First-principles data

compound & case & theory & lowest unoccupied level of the slab (after the step, with any gaseous product gone, relative to vacuum) [eV] \\
\hline
α-cristobalite SiO2(101) with 4.9 single silanols per nm² & reaction O-GeCl3* + NH3 → O-GeCl2(NH2)* + HCl (co-reactant's ligand exchange; following O-H* + GeCl4 → O-GeCl3* + HCl; the grafted Ge is bonded to one O of the surface), 1.63 nm² cell & HSE06-D3(BJ)//r2SCAN+rVV10 & -1.90 \\